Computed values

According to r2SCAN, tetragonal Cu4MgNb2Te8 in P-4m2 has an energy of formation of -0.3 eV per atom. According to r2SCAN, cubic Ba4Al6O13 in I-43m has a bulk modulus of 87 GPa. According to r2SCAN, chalcopyrite cadmium silicon diarsenide in I-42d (temperature: 300, grain: 50) has a lattice thermal conductivity along c at 300 K by the Boltzmann equation in r2SCAN of 7.16 W/(m K) and a share of the lattice thermal conductivity in r2SCAN at 300 K that is left in grains of 50 nm of 31 %. According to r²SCAN's bands fitted to HSE06's (with spin-orbit coupling), rhombohedral Cu3Au3Ta2Se8 in R3m (temperature: 600, bands: hse06, carriers: holes, doping: 19) has a band gap of the bands used, in HSE06 with spin-orbit coupling of 1.77 eV.